When the (001) surface of rock-salt HfN in Fm-3m (11.3 Å film) is calculated with DFT (r2SCAN) (remark: doubtful: it includes the strain energy of another functional's geometry), the surface formation energy is 1.7 J m-2.

We ran DFT-PBEsol on the (001) surface of Ca2CuO3 in Immm (12.0 Å film) and found that its nearest-neighbor distance averaged over all atoms is 2.054 Å, its film thickness (nucleus to nucleus) is 9.890 Å and its shortest interatomic distance is 1.891 Å.

We ran HSE06@PBE on the ordered AlP0.2As0.8 (100) surface in Imm2, #44 (thickness t = 8.0 Å) and found that its computed VBM–CBM gap is 1.9 eV.

We ran hybrid DFT (HSE06) on Mn3NiF8 in P2/m and found that its computed largest Eg near the Fermi energy is 4.288 eV, its computed occupied-unoccupied gap is 4.288 eV and its maximum site-projected spin moment is 4.639 μB.

When a sheet of BiSbSeTe2 in P2/m (2 layers) is calculated with rev-vdW-DF2, the electron affinity χ is 4.7 eV.

When the FeCoNi (100) surface in I4mm, #107 (thickness t = 3.7 Å) is calculated with DFT-PBE, the surface formation energy is 2.3 J m-2.

We ran PBE+D3(BJ) on BiSb3S3Te3 in Cm, #8 (remark: doubtful: the gap is so narrow that the bands may be crossed or inverted) and found that its computed VBM–CBM gap is 0.1 eV.

When a neutral V_In center (next to 4 P) in ordered In0.75Ga0.25P0.5As0.5 in P3m1, #156 (32 atoms per supercell, pure elements as reference) is calculated with DFT-PBEsol (remark: doubtful), the defect formation energy is 3.8 eV.

We ran DFT-PBE on the Ta2NbCN2 (010) surface in Amm2, #38 (thickness t = 4.6 Å) and found that its nearest-neighbor distance averaged over all atoms is 2.011 Å, its film thickness (nucleus to nucleus) is 3.714 Å and its shortest interatomic distance is 1.975 Å.

We ran vdW-DF on the LaAu (010) surface in Cmcm, #63 (thickness t = 22.7 Å) and found that its E_vac − EF is 2.1 eV.

When the C54 TiSi2 (001) surface (thickness t = 6.4 Å) is calculated with WC, the DOS within ~0.2 eV of EF is 0.923 states/eV per atom.

We ran r2SCAN+D4 on a neutral V_Mg center (site 2 of 4) in Mg4ZnCdO6 in Pm, #6 (24 atoms per supercell) and found that its computed largest Eg near the Fermi energy is 2.760 eV and its computed occupied-unoccupied gap is 0.000 eV.